{"compound": "4H-SiC", "space_group": "P63mc", "system": "Mn on C's site, on the 2a site with 4 Si neighbours at a mean 1.89 Å, in the growth that favours it most, with chemical potentials relative to the elements of -0.66 eV for Mn and -0.46 eV for C", "method": "r2SCAN with HSE06 band edges", "remark": "an unsure finite-size correction; not checked against measurements", "defect formation energy of the +3 charge state for EF at the valence band edge [eV]": 3.09}
{"compound": "gas-phase EI fragmentation InH₃(OH₂) + e⁻ → [InH₂(OH₂)]⁺ + H + 2e⁻", "method": "PBE0-D3(BJ)//ωB97X-D3(BJ)", "remark": "not checked against measurements", "thermochemical threshold at 0 K [eV]": 8.79}
{"compound": "gaseous PH2(NEtMe)", "system": "name: (ethylmethylamino)phosphine", "method": "ωB97M-V without VV10//ωB97X-D3(BJ)", "μ [D]": 1.40}
{"compound": "SiOCH, modeled as methylated amorphous SiO₂ with 2.8 Si-CH₃ and 1.4 OH per nm²", "system": "reaction phenol → OPh* + H* (by O-H scission, opening one of the surface's Si-O bonds), 1.45 nm² supercell", "method": "r2SCAN+rVV10", "remark": "one patch of a glass that a learned potential made; the slab may have a lower form", "r(H–O) for the bond formed, product structure [Å]": 0.97, "r(O–Si) for the bond formed, product structure [Å]": 1.63}
{"compound": "InGaZnO₄ with an amorphous structure", "system": "O atom (bonded to 2 Ga and 1 Zn; 2.85 Å from the defect) at interstitial H (charge -1; as H on metal; nearest metals Ga at 1.9 Å, In at 1.9 Å, Ga at 3.2 Å, Ga at 3.2 Å and Ga at 3.4 Å)", "method": "HSE06 on r2SCAN geometries", "remark": "such values missed their lab check; a learned potential made the glass; usually not the lowest form at this charge; includes a lasting rearrangement of the glass", "¹⁷O C_Q [MHz]": 4.60}
{"compound": "single Co adatom at an A step (with a square microfacet) of Cu(111)", "method": "transition-state theory on r2SCAN+rVV10", "remark": "this method missed its lab check on barriers; the prefactor is assumed, and may be tenfold off", "per-path rate constant for interlayer exchange down the step at 25 °C [s⁻¹]": 830000, "per-path rate constant for interlayer exchange down the step at 100 °C [s⁻¹]": 1.5e+07, "per-path rate constant for interlayer exchange down the step at 250 °C [s⁻¹]": 4.2e+08, "per-path rate constant for interlayer exchange down the step at 400 °C [s⁻¹]": 2.6e+09}
{"compound": "fluorinated monoclinic HfO2(-111), with 18.3 F per nm²", "system": "reaction Hf* + 4 F* + CH4(g) → Hf vacancy + HfF3(CH3)(g) + HF(g) at a top Hf atom (originally bonded to already come out onto the surface, 6.3 Å from its site, and has 6 F), in a rebuilt form of the surface, 1.31 nm² cell", "method": "rev-vdW-DF2//r2SCAN+rVV10", "remark": "r2SCAN+rVV10 missed its lab check on which materials etch; the surface has many rebuilt forms, and lower ones may exist; the surface is metastable, as it has a lower form", "overall reaction energy per atom removed [eV]": 4.45}
{"compound": "ZnTe (zinc telluride)", "space_group": "F-43m", "system": "point defect Ni_Zn", "method": "r2SCAN+rVV10 with HSE06 band edges", "remark": "spin-orbit coupling matters here, and is left out; less sure for a partly filled d or f shell; a charge may not be stable; this method missed its lab check", "(-/2-) double acceptor level above the valence band [eV]": 2.15, "(-/2-) double acceptor level below the conduction band [eV]": 0.18}
{"compound": "clean (100)-oriented TiN surface", "system": "reaction Mo(PhEt)2 → Mo(PhEt)* + PhEt* (Mo(PhEt)2 = bis(ethylbenzene)molybdenum) at a full inhibitor layer of butylphosphonic acid (bound by BuPO3H2 → PC4H10O3* + ½ H2; 5.6 per nm²), less one molecule per cell,, 1.78 nm² surface unit cell, gas-phase pressure of 10 Pa", "method": "transition-state theory on optB88-vdW//r2SCAN+rVV10", "remark": "not checked against measurements; a structure isn't fully relaxed; a surface atom is drawn up, over an unknown barrier; from a constrained structure, not a true saddle; its electronic state is in doubt; the top may be a constrained point on the way into the layer; with estimated vibrations", "log10 of the rate constant from the adsorbed state in s⁻¹ at 250 °C": -65.6}
{"compound": "Pca2₁ Hf₀.₅Zr₀.₅O₂ with Al on 12.5% and Ta on 12.5% of the cation sites", "system": "zero stress, single Hf₁₂Zr₁₂Al₄Ta₄O₆₄ SQS, homogeneous polarization switching via Pbcm, O ions crossing the cation planes", "method": "PBEsol", "remark": "the same calculation in r2SCAN+rVV10 missed its lab check; real films switch at far lower fields", "intrinsic coercive field from the maximum slope of the switching path, forward [MV/cm]": 15.4, "Ec (intrinsic, max. path slope, backward) [MV/cm]": 16.4}
{"compound": "WSi₂ (tungsten silicide)", "space_group": "I4/mmm", "system": "C11b structure, uniaxial compression along [001], all other stress components relaxed", "method": "r2SCAN", "smallest eigenvalue ρv² of the acoustic tensor under 12% compressive strain [GPa]": 148.9, "smallest eigenvalue ρv² of the acoustic tensor under 16% compressive strain [GPa]": 70.8}
{"compound": "Si(100)-(2×1) with two H atoms per dimer, one at each end", "system": "C atom (in C3H8N; bonded to 3 H and C) of the adsorbed product of the step Si-H* + Hf(NEtMe)4 → Si-NEtMe* + HfH(NEtMe)3, coverage 0.85 × 10¹⁴ cm⁻²", "method": "r2SCAN ΔSCF on r2SCAN+rVV10 geometries", "remark": "not checked against measurements; the product may have lower forms", "C 1s XPS chemical shift with respect to C bonded to 3 H and one C in gaseous tetrakis(ethylmethylamido)hafnium [eV]": -0.62, "initial-state part of the C 1s shift (relative to C bonded to 3 H and C in gaseous Hf(NEtMe)4) [eV]": 0.50, "final-state (screening) part of the C 1s shift (relative to C bonded to 3 H and C in gaseous Hf(NEtMe)4) [eV]": -1.12}
{"compound": "the reaction Ru(dmpd)* + O* → Ru* + CH3C(CH2)CHC(CH3)CH2O* on Ru(10-11)", "system": "dmpd: 2,4-dimethylpentadienyl", "method": "harmonic transition-state theory on RPBE//rev-vdW-DF2", "remark": "the saddle is only one stage's, and another may be higher; a much lower path may exist; DFT didn't follow the whole path", "lg(kf/s⁻¹) at 200 °C, site-normalised, unit coverages": -17.9, "lg(kf/s⁻¹) at 300 °C, site-normalised, unit coverages": -12.3, "lg(kf/s⁻¹) at 400 °C, site-normalised, unit coverages": -8.3, "log10 of the reverse rate coefficient in s⁻¹ per surface site at 300 °C, for unit coverages of the reacting species": -1.7}
{"compound": "gas-phase EI fragmentation pathway BrNO + e⁻ → NO + Br⁺ + 2e⁻", "method": "CCSD(T)//ωB97X-D3(BJ)", "remark": "not checked against measurements", "thermochemical threshold at 0 K [eV]": 12.77}
{"compound": "the reaction CH3CH2OH* + O* → CH3CH2O* + OH* on W(110)", "method": "r2SCAN+rVV10//rev-vdW-DF2", "remark": "not checked against measurements", "reaction energy with each species adsorbed separately [eV]": -0.31}
{"compound": "Mo (molybdenum)", "space_group": "Im-3m", "system": "interstitial Cl diffusion, p(HCl) = p(H₂) = 1 bar, assuming a dilute solution and no compound formation", "method": "RPBE + harmonic transition-state theory on rescaled r2SCAN geometries and vibrations", "remark": "not checked against measurements", "log₁₀ of the permeability Φ (atoms m⁻¹ s⁻¹) at 100 °C": -82.1, "log₁₀ of the permeability Φ (atoms m⁻¹ s⁻¹) at 400 °C": -38.0, "log₁₀ of the permeability Φ (atoms m⁻¹ s⁻¹) at 800 °C": -17.4}